First-principles data

compound; space group; system; functional; remark; result
Co₄GeSi₃; R3, rhombohedral; +0.5% biaxial strain in the (0001) plane; GGA-PBE; -; "energy relative to the unstrained structure 0.553 meV/atom; mean biaxial stress (tension positive) 1.851 GPa"
In₂CS; R3m, rhombohedral; -2% biaxial strain in the (0001) plane; LDA; -; "energy relative to the unstrained structure 10.27 meV/atom; mean biaxial stress (tension positive) -4.229 GPa"
PdAuSn₈; C222, orthorhombic; +2% biaxial strain in the (001) plane; GGA-PBEsol; doubtful; energy relative to the unstrained structure 6.209 meV/atom
beta-PtI₂; P2₁/c, monoclinic; +3% shear strain between [100] and [010]; LDA; -; "energy relative to the unstrained structure 2.479 meV/atom; τ 0.936 GPa"
BaCaAu₂Si₂; Pmm2, orthorhombic; -3% uniaxial strain along [001]; PET-OMAD-S (machine-learned potential); -; "energy relative to the unstrained structure 5.877 meV/atom; longitudinal stress in uniaxial tension (+) or compression (−) -2.744 GPa"
Ti2Si3C5; R3m; +1.6% uniaxial strain along [1-100], other dimensions held; SevenNet-l3i5+D3(BJ) (machine-learned potential); -; "energy relative to the unstrained structure 2.523 meV/atom; longitudinal stress in uniaxial tension (+) or compression (−) 4.500 GPa"
SiO₂; P6₃22, hexagonal; +2.4% biaxial strain in the (0001) plane, other dimensions held; Tersoff (force field); -; "energy relative to the unstrained structure 9.525 meV/atom; mean biaxial stress (tension positive) 3.791 GPa"
GaAlPAs; Pmm2, orthorhombic; +0.5% biaxial strain in the (001) plane; GGA-PBEsol; -; "energy relative to the unstrained structure 0.409 meV/atom; mean biaxial stress (tension positive) 0.603 GPa"
InAlP₂; P4̄m2, tetragonal; +1% uniaxial strain along [001], other dimensions held; revPBE+D3(BJ); -; "energy relative to the unstrained structure 0.725 meV/atom; longitudinal stress in uniaxial tension (+) or compression (−) 1.113 GPa"
Cd₃Hg₂S₂Te₃; Cm, monoclinic; +3% biaxial strain in the (001) plane; Stillinger-Weber (force field); -; "energy relative to the unstrained structure 11.59 meV/atom; mean biaxial stress (tension positive) 2.025 GPa"
Hf₃Ti₅N₈; P2/m, monoclinic; +1% biaxial strain in the (001) plane; PET-OMat-S (machine-learned potential); -; "energy relative to the unstrained structure 2.946 meV/atom; mean biaxial stress (tension positive) 4.520 GPa"
RuOS; Pmn21; -0.8% biaxial strain in the (001) plane; GGA-PBEsol; -; "energy relative to the unstrained structure 2.037 meV/atom; mean biaxial stress (tension positive) -3.273 GPa"
L12 TiCo3; Pm-3m; -1% biaxial strain in the (110) plane; MEAM (force field); -; "energy relative to the unstrained structure 2.609 meV/atom; mean biaxial stress (tension positive) -3.605 GPa"
W₃MoIr₂Cu₂; Pm, monoclinic; -1.5% biaxial strain in the (010) plane; SevenNet-l3i5 (machine-learned potential); -; "energy relative to the unstrained structure 9.706 meV/atom; mean biaxial stress (tension positive) -7.346 GPa"
Li₂GeTeO₆; R3, rhombohedral; -1.5% biaxial strain in the (11-20) plane, other dimensions held; PET-OMat-S (machine-learned potential); -; "energy relative to the unstrained structure 5.089 meV/atom; mean biaxial stress (tension positive) -5.790 GPa"
InGaAlN₃; P3m1, trigonal; +1.2% uniaxial strain along [0001]; GGA-PBEsol; -; "energy relative to the unstrained structure 1.746 meV/atom; longitudinal stress in uniaxial tension (+) or compression (−) 3.889 GPa"
IrO₂; P4₂/mnm, tetragonal; +1.5% biaxial strain in the (110) plane, other dimensions held; MACE-MPA-0 (machine-learned potential); -; "energy relative to the unstrained structure 9.675 meV/atom; mean biaxial stress (tension positive) 8.925 GPa"
SnSi3; Pmma; +4.5% uniaxial strain along [010]; GGA-PBE; doubtful; energy relative to the unstrained structure 12.54 meV/atom
FeNbO₄; Cmmm, orthorhombic; -2% biaxial strain in the (001) plane; CHGNet 0.3.0 (machine-learned potential); not the ground state; "energy relative to the unstrained structure 8.039 meV/atom; mean biaxial stress (tension positive) -5.647 GPa"
WMoSe₄; P6̄m2, hexagonal; -2.25% uniaxial strain along [0001]; optB88-vdW; -; "energy relative to the unstrained structure 1.738 meV/atom; longitudinal stress in uniaxial tension (+) or compression (−) -1.210 GPa"
Ta₂NbCN₂; Pm, monoclinic; -1.5% biaxial strain in the (100) plane; PET-OMat-S (machine-learned potential); -; "energy relative to the unstrained structure 8.914 meV/atom; mean biaxial stress (tension positive) -8.444 GPa"
MnCoPtNi; Pmmm, orthorhombic; +3% biaxial strain in the (001) plane; LDA; doubtful; "energy relative to the unstrained structure 21.85 meV/atom; mean biaxial stress (tension positive) 9.808 GPa"
CdZn₄S₅; I4̄m2, tetragonal; +1% biaxial strain in the (110) plane; Stillinger-Weber (force field); -; "energy relative to the unstrained structure 1.158 meV/atom; mean biaxial stress (tension positive) 0.878 GPa"
Ta3CN2; C2/m; +0.5% uniaxial strain along [100]; PET-OMAD-S (machine-learned potential); -; "energy relative to the unstrained structure 0.333 meV/atom; longitudinal stress in uniaxial tension (+) or compression (−) 1.989 GPa"
4H-SiC; -; +1.2% shear strain between [11-20] and [1-100]; EDIP (force field); -; "energy relative to the unstrained structure 0.717 meV/atom; τ 1.839 GPa"
beta-Ge3N4; P63/m; +2.25% uniaxial strain along [1-100]; GGA-PBE; -; "energy relative to the unstrained structure 3.837 meV/atom; longitudinal stress in uniaxial tension (+) or compression (−) 4.250 GPa"
Cs3RbF4; Cmmm; +1.5% uniaxial strain along [100]; GGA-PBE; -; "energy relative to the unstrained structure 0.516 meV/atom; longitudinal stress in uniaxial tension (+) or compression (−) 0.362 GPa"
Cr3GaB4; Pmmm; +3.6% biaxial strain in the (001) plane, other dimensions held; SevenNet-l3i5 (machine-learned potential); -; "energy relative to the unstrained structure 33.27 meV/atom; mean biaxial stress (tension positive) 15.34 GPa"
W3MoSe5Te3; Pm; +5.4% shear strain between [010] and [001]; PBE+D3(BJ); -; "energy relative to the unstrained structure 4.682 meV/atom; τ 1.196 GPa"
NbWS₂Se₂; -; 2D form, -0.75% biaxial strain in its plane; SevenNet-0 (machine-learned potential); -; "energy relative to the unstrained structure 1.310 meV/atom; avg. in-plane σ2D (tension > 0) -0.888 N/m"
Sb2Se2Te; R3m; +1.5% biaxial strain in the (0001) plane; PET-MAD-S 1.6+D3(BJ) (machine-learned potential); -; "energy relative to the unstrained structure 2.857 meV/atom; mean biaxial stress (tension positive) 1.050 GPa"
K2Ag2SeTe; P4mm; +2.4% uniaxial strain along [001]; PET-OMat-S+D3(BJ) (machine-learned potential); -; "energy relative to the unstrained structure 1.835 meV/atom; longitudinal stress in uniaxial tension (+) or compression (−) 0.888 GPa"